DFT results

Fr2NbOF5 in I4mm, -4.5% uniaxial strain along [100], other dimensions held; r2SCAN+rVV10; energy relative to the unstrained structure 4.054 meV/atom; uniaxial stress (tension positive) -1.458 GPa
CaSnO3 in Cmcm, -2% uniaxial strain along [100]; r2SCAN+D3(BJ)-ATM; energy relative to the unstrained structure 5.461 meV/atom; uniaxial stress (tension positive) -7.314 GPa
Ga9NAs8 in P31m, +2.4% biaxial strain in the (10-10) plane, other dimensions held; r2SCAN; energy relative to the unstrained structure 13.66 meV/atom; average in-plane stress (σxx + σyy)/2 (tensile > 0) 4.115 GPa
chalcopyrite ZnSiN2, -0.5% biaxial strain in the (001) plane; PBEsol; energy relative to the unstrained structure 0.561 meV/atom; average in-plane stress (σxx + σyy)/2 (tensile > 0) -1.416 GPa
GaBP2 in P-4m2, +1% uniaxial strain along [001], other dimensions held; PBEsol; energy relative to the unstrained structure 1.049 meV/atom; uniaxial stress (tension positive) 2.247 GPa
CaMg2N2 in P-3m1, -2.25% uniaxial strain along [0001], other dimensions held; CHGNet 0.3.0 (machine-learned potential); energy relative to the unstrained structure 2.468 meV/atom; uniaxial stress (tension positive) -2.574 GPa
rock-salt NaBr, +3.38% shear strain between [110] and [001]; r2SCAN; energy relative to the unstrained structure 1.019 meV/atom; τ_shear 0.368 GPa
hexagonal CdS, +3% biaxial strain in the (0001) plane; PET-MAD-S 1.6+D3(BJ) (machine-learned potential); energy relative to the unstrained structure 12.10 meV/atom; average in-plane stress (σxx + σyy)/2 (tensile > 0) 2.566 GPa
Pd2AuZn3 in P4/mmm, +1.5% biaxial strain in the (001) plane; PET-OMAD-S (machine-learned potential); energy relative to the unstrained structure 1.309 meV/atom; average in-plane stress (σxx + σyy)/2 (tensile > 0) 0.907 GPa
α-quartz GeO2 in P3121, +1.5% biaxial strain in the (0001) plane; r2SCAN+D3(BJ); energy relative to the unstrained structure 1.400 meV/atom; average in-plane stress (σxx + σyy)/2 (tensile > 0) 1.101 GPa
high-pressure δ-V2O5, +3% shear strain between [001] and [010]; PET-MAD-S 1.6+D3(BJ) (machine-learned potential); energy relative to the unstrained structure 1.458 meV/atom; τ_shear 1.476 GPa
Ni2Ge in P6_3/mmc, +2% biaxial strain in the (0001) plane; PET-OMat-S (machine-learned potential); energy relative to the unstrained structure 10.86 meV/atom; average in-plane stress (σxx + σyy)/2 (tensile > 0) 7.153 GPa
15R-ZnS, -4.5% uniaxial strain along [1-100], other dimensions held; r2SCAN; energy relative to the unstrained structure 16.57 meV/atom; uniaxial stress (tension positive) -6.149 GPa
CaAg3Ga2 in Cmmm, +2% biaxial strain in the (001) plane, other dimensions held; r2SCAN (remark: doubtful); energy relative to the unstrained structure 7.595 meV/atom
NbAs2 in C2/m, +1% biaxial strain in the (001) plane; optB86b-vdW; energy relative to the unstrained structure 3.161 meV/atom; average in-plane stress (σxx + σyy)/2 (tensile > 0) 2.714 GPa
wurtzite GaN in P6_3mc, +1.5% shear strain between [0001] and [1-100]; PBEsol; energy relative to the unstrained structure 0.735 meV/atom; τ_shear 1.382 GPa
Rb2Li2ThO4 in C2/m, +0.75% biaxial strain in the (010) plane; MACE-MPA-0 (machine-learned potential); energy relative to the unstrained structure 0.673 meV/atom; average in-plane stress (σxx + σyy)/2 (tensile > 0) 0.843 GPa
BaAsF in Cmcm, -1% biaxial strain in the (001) plane; HSEsol+SOC; energy relative to the unstrained structure 1.594 meV/atom; average in-plane stress (σxx + σyy)/2 (tensile > 0) -1.172 GPa
Pb4CdSTe4 in R-3m, +1.6% biaxial strain in the (0001) plane, other dimensions held; PBEsol; energy relative to the unstrained structure 5.194 meV/atom; average in-plane stress (σxx + σyy)/2 (tensile > 0) 1.651 GPa
AgHg2InSe4 in I-42m, -3% biaxial strain in the (001) plane; PBEsol; energy relative to the unstrained structure 6.371 meV/atom; average in-plane stress (σxx + σyy)/2 (tensile > 0) -1.245 GPa
Mg2ZnN2 in I4/mmm, -3.6% biaxial strain in the (100) plane; PBEsol; energy relative to the unstrained structure 36.77 meV/atom; average in-plane stress (σxx + σyy)/2 (tensile > 0) -14.12 GPa
cristobalite-type BAsO4 in I-4, -1.2% biaxial strain in the (110) plane; r2SCAN; energy relative to the unstrained structure 1.758 meV/atom; average in-plane stress (σxx + σyy)/2 (tensile > 0) -1.645 GPa
Mg4SeTe3 in R3m, -2.4% biaxial strain in the (0001) plane; PBEsol; energy relative to the unstrained structure 7.554 meV/atom; average in-plane stress (σxx + σyy)/2 (tensile > 0) -1.638 GPa
Si in Ia-3, +5.4% shear strain between [001] and [110]; PBEsol; energy relative to the unstrained structure 10.18 meV/atom; τ_shear 3.155 GPa